Computed values

Calculations on MgGe2S2Se (I4/mmm) with PET-OMAD-S (machine-learned potential) yield a heat of formation of -0.61 eV/atom.
Calculations on MgS (F-43m) with PBEsol yield an incompressibility of 58 GPa. In experiments on MgS (Fm-3m), the bulk modulus is 78.9 GPa.